DFT results

r2SCAN+rVV10 with HSE06 band edges gives the NiAl (110)–1L ZrS2 interface (remark: this method failed a lab check: a barrier's change between two contacts, against spectra) an n-SBH of 0.366 eV and a p-SBH of 1.62 eV.
DFT (r2SCAN) gives TiSb deposited on GaN (0001) an interfacial energy σ of 0.38 J/m².
r2SCAN+rVV10 with HSE06 band edges predicts that K3As (0001) (P6_3/mmc) grown on B4C (010) (Cm) has a VBO (film − the substrate) of 0.35 eV and a CBO (film − the substrate) of -2.70 eV.
dielectric-dependent PBE0 gives a-Sc0.6Mg0.4O1.3 deposited on 4H-SiC (remark: a learned potential made the glass) a calculated forbidden gap width of the dielectric of 6.053 eV.
hybrid DFT (HSE06) predicts that As-doped NiSi(212)/Si(001) interface (As on Si site) (1.69×10¹⁴ cm⁻²) (remark: a nearly equal site gives another shift; the contact is strongly strained; the reference site may not be converged; an idealized interface; the same calculation in r2SCAN failed its lab check) has an energy of segregation from the silicon interior to the interface of -0.78 eV, a dopant energy at the interface relative to that in bulk NiSi of -0.83 eV and a dopant energy difference (NiSi interior minus Si interior) of 0.05 eV.
r2SCAN+rVV10 predicts that P4132 Mo3Al2C(100) on Pm-3m FeNi3(100) has a work of separation W_sep of 4.18 J/m², a minimum atom–atom distance between film and substrate of 1.94 angstrom and a Φ(film) − Φ(substrate) of -0.67 eV.
r2SCAN+rVV10 predicts that BN (0001) (P6_3/mmc) with a Ni3Se2 (10-11) (R32) overlayer has a minimum atom–atom distance between film and substrate of 3.35 angstrom and an interface dipole Δ of 0.35 eV.
r2SCAN+rVV10 gives InAs (111)A (F-43m) with a B (10-11) (R-3m) overlayer a work of separation W_sep of 2.09 J/m², a minimum atom–atom distance between film and substrate of 2.06 angstrom and an interface dipole Δ of 1.06 eV.
r2SCAN+rVV10 gives AlAs (110) (F-43m) with a GeTe (100) (Fm-3m) overlayer a work of separation W_sep of 0.69 J/m², a minimum atom–atom distance between film and substrate of 2.53 angstrom and an interface dipole Δ of -0.92 eV.
DFT (r2SCAN) predicts that Ir2Si deposited on c-BN (001) has an interfacial energy σ of 3.83 J/m².
DFT (r2SCAN) gives a-Zr0.7La0.3O1.85 deposited on 1L MoS2 (remark: a learned potential made the glass; this method failed its lab check) a density of the dielectric of 5.411 g/cc and an optical dielectric constant of the insulator of 4.270.
DFT (r2SCAN) gives largely disordered Sr/a-HfO2, with 7 O/nm² at the interface (remark: a learned potential made the glass) a metal work function after separation from the dielectric of 2.981 eV.